First-principles data

r²SCAN run on WCaO3 (R-3c) finished: formation energy = -2.51 eV/atom
GGA-PBEsol run on Cd2Mg3Sr (P6/mmm) finished: formation energy = -0.18 eV/atom
r²SCAN run on InPd2Pt2 (Immm) finished: formation energy = -0.29 eV/atom
HSE06 run on B1 HfC (remark: doubtful: it includes the strain energy of another functional's geometry) finished: formation energy = -1.06 eV/atom; vs measured: formation enthalpy -230.3 kJ/mol (B1, 298 K)
HSE06 run on CdBeGeS3O (P1) finished: formation energy = -0.96 eV/atom
rev-vdW-DF2 run on ordered W0.5Mo0.5Rh (Pmmm) finished: formation energy = -0.18 eV/atom
HSE06 run on K2ScO6Cl (Fm-3m) finished: formation energy = -0.91 eV/atom
r²SCAN run on InNaCs2Br5Cl (I4mm) finished: formation energy = -1.79 eV/atom
PET-OMat-S+D3(BJ) (machine-learned potential) run on Al6As5Sb (Pmm2) finished: formation energy = -0.34 eV/atom
mBEEF run on ZrTa2AsP2 (Amm2) (remark: doubtful: it includes the strain energy of another functional's geometry) finished: formation energy = -0.85 eV/atom
GGA-PBEsol run on YTeF (P6_3mc) finished: formation energy = -2.45 eV/atom
RPA@r2SCAN run on Y2NO (R-3m) finished: formation energy = -2.57 eV/atom